First-principles data

compound	symmetry	system	method	remark	result
ZnRhV	P4/nmm	(001)-plane biaxial strain: -2%	r2SCAN+D3(BJ)-ATM	-	calculated band gap 0.00 eV
GaPd2La	R-3m	-	PET-OMAD-S (machine-learned potential)	-	formation energy -0.81 eV per atom
Au5V	P4/mmm	-	HSE06 hybrid DFT	not the ground state; doubtful	volume 16.8 Å³ per atom
SnCoMnTi	F-43m	-	PET-OMat-S (machine-learned potential)	-	bulk modulus 161 GPa
AuRh5	P4/mmm	-	r2SCAN+rVV10	-	volume 14.2 Å³ per atom
ordered CdBr1.25Cl0.75	Pm	-	rVV10	-	formation energy -1.18 eV per atom
ordered Pt3Si1.5Ge0.5	C2/m	-	PET-OMat-S (machine-learned potential)	-	bulk modulus 190 GPa
NbRuNiCu	Pmmm	-	AM05	doubtful: the average over energy may be far from the value at the Fermi level itself, and can even change the other way	density of states within about 0.2 eV of the Fermi level 0.264 states/eV per atom